DFT results

gaseous SiFClI2⁻, doublet, anion of: chlorofluorodiiodosilane / ωB97X-D3(BJ) / bond angle ∠(I–Si–I) 150 deg